Computed values

We ran r2SCAN on TiNbN (space group Pmmn, No. 59) and found that its formation energy from the elements is -1.23 eV per atom.

When Ca₆CoN₅ (space group P6₃/mcm, No. 193) is calculated with r2SCAN, the calcium electric field gradient (V_zz) is 3.61 ×10²¹ V/m², the EFG asymmetry parameter η at the Ca site is 0.21, the Ca quadrupolar coupling constant C_Q (absolute value) is 3.56 MHz, the highest ν_NQR(Ca) is 0.759 MHz, the cobalt electric field gradient (V_zz) is 13.4 ×10²¹ V/m² and the EFG asymmetry parameter η at the Co site is 0.01.

We ran r²SCAN+rVV10 on KTeI₃ (space group P1, No. 1) and found that its electron occupation of the 3p subshell per potassium atom is 6.0, its VBM-referenced center of mass of the occupied K 3p partial DOS is -13.39 eV, its electron occupation of the 5s subshell per tellurium atom is 2.0, its VBM-referenced center of mass of the occupied Te 5s partial DOS is -10.86 eV, its electron occupation of the 5p subshell per tellurium atom is 3.7 and its electron occupation of the 5p subshell per iodine atom is 5.3.

We ran r2SCAN on CaRhPdSn (space group F-43m, No. 216) (remark: metallic, and in good metals electrons carry most of the heat) and found that its bulk-to-shear modulus ratio is 5.28, its longitudinal sound velocity is 4.10 km s⁻¹, its transverse acoustic velocity is 1.59 km s⁻¹, its average sound speed v_avg is 1.81 km s⁻¹, its θ_D is 204 K and its glass limit of κ_lat is 0.59 W m-1 K-1.

We ran r2SCAN on Y₂Pt₂In (space group P4/mbm, No. 127) and found that its ε′(633 nm) is -0.58 and its ε_2 at 633 nm is 17.

When Cu4AgAu5 (space group P4/mmm) is calculated with r2SCAN, the unscreened Drude plasma frequency ħω_p is 8.46 eV, the minimum principal-axis bare plasma energy ħω_p,min is 7.75 eV, the −ε_1/ε_2 at 633 nm is 1.6, the solar absorptance of an opaque sample is 21 %, the visible light transmittance of a 10 nm film is 44 % and the spectral width of the hyperbolic regime is 0.00 eV.

We ran r²SCAN+U+rVV10 on Cs₃SrMn₂Br₉ (space group P-3m1, No. 164) and found that its DOS effective mass m_d* of the conduction band is 0.41 m0, its effective density of states for electrons at room temperature is 6.5e+18 per cm³, its separation between the lowest conduction band and the next one of the same spin is 0.14 eV, its hole mass is 3.5 m0, its valence band DOS mass is 7.0 m0 and its N_v at room temperature is 4.7e+20 per cm³.

We ran r2SCAN on TiNb₅Sn₂ (space group P-4m2, No. 115) and found that its bulk resistivity times mean free path along the axis where the product is largest is 17.5 ×10⁻¹⁶ Ω m².

When CsKAgSb (space group P2₁/m, No. 11) is calculated with r²SCAN+rVV10, the hydrostatic pressure coefficient of the energy gap is 5.5 meV/GPa, the theoretical slope of E_g versus the natural logarithm of volume is -0.11 eV, the theoretical a_V (lowest direct gap) is 0.45 eV and the hydrostatic bulk modulus is 19.6 GPa.

We ran r²SCAN+rVV10 on Na₂PuZrTe₄ (space group P2/m, No. 10) and found that its Fermi-level DOS projected onto Pu 6d orbitals (per eV per Pu atom) is 0.20, its Fermi-level DOS projected onto Pu 5f orbitals (per eV per Pu atom) is 1.96, its Fermi-level DOS projected onto Zr 4d orbitals (per eV per Zr atom) is 1.00, its Fermi-level DOS projected onto Te 5s orbitals (per eV per Te atom) is 0.004 and its Fermi-level DOS projected onto Te 5p orbitals (per eV per Te atom) is 0.075.

When VWRhPt (space group Pmmm, No. 47) is calculated with r2SCAN, the CIELAB lightness L* is 84, the CIELAB red-green coordinate a* is -1, the CIE b* is 4 and the CIE 1976 a,b chroma is 4.

We ran r²SCAN+rVV10 on Y₈SnBi₅ (space group I-4, No. 82) and found that its Fermi-level DOS projected onto Y 4d orbitals (per eV per Y atom) is 0.60, its Fermi-level DOS projected onto Sn 5s orbitals (per eV per Sn atom) is 0.005, its Fermi-level DOS projected onto Sn 5p orbitals (per eV per Sn atom) is 0.15, its Fermi-level DOS projected onto Bi 6s orbitals (per eV per Bi atom) is 0.004 and its Fermi-level DOS projected onto Bi 6p orbitals (per eV per Bi atom) is 0.11.